According to DFT-r2SCAN, Ba3Au4Zn7 (C2/m) has a modulus of elasticity in shear of 17.2 GPa, a Young's modulus of 45.8 GPa, a Poisson's ratio of 0.33, a crystallographic density D_x of 8.53 g/cm³, a bulk modulus (K) of 39.6 GPa and a universal anisotropy factor A_U of 1.9.
According to DFT-HSE06, K2PtSeS (Imm2) has a calculated minimum direct energy gap of 2.85 eV, a calculated E_g (with SOC) of 2.15 eV and a calculated minimum direct band gap with spin-orbit coupling of 2.69 eV.
According to DFT-r2SCAN, TaNbMoCr (F-43m) has a formation energy of 0.0 eV atom⁻¹.
According to DFT-r2SCAN, Ca2Pd3ZnGa4 (P-4m2) has an absorption cross section per particle volume (C_abs/V) for a small sphere immersed in water, 400 to 700 nm of 32 μm²/μm³ and an absorption cross section per particle volume (C_abs/V) for a small sphere immersed in water, 700 to 1350 nm of 3.1 μm²/μm³.
At the DFT-r2SCAN level, SrPt3Ga2 (P6/mmm) shows a modulus of elasticity in shear of 69.5 GPa, a Young's modulus of 179 GPa, a Poisson's ratio of 0.29, a crystallographic density D_x of 12.2 g/cm³, a bulk modulus (K) of 140 GPa and a universal anisotropy factor A_U of 0.08.
According to DFT-r2SCAN, PdRhF6 (P21/c) has an electric field gradient (EFG) V_zz at rhodium nuclei of -6.94 ×10²¹ V/m² and an EFG asymmetry parameter η at the Rh site of 0.57.
According to r2SCAN shifted to the HSE06 gap, CsTl2Cu2F7 (Immm) has a refractive index n along [100] at λ = 589 nm of 1.81, a refractive index for 589 nm light polarised parallel to the b-axis of 1.69 and a n_c(589 nm) of 1.80.
At the DFT-r2SCAN level, Hf2V3Al (R-3m) shows a volume scaling exponent of the magnetic moment of 4.06 and a bulk modulus (K) of 110 GPa.